Ag3TaS4 [P-43m], Ta antisite on the Ag site (TaAg) / DFT-HSE06 / (+/0) charge transition level above the VBM: 0.97 eV / (+/0) charge transition level below the CBM: 1.81 eV / (0/−) charge transition level above the VBM: 2.66 eV / (0/−) charge transition level below the CBM: 0.12 eV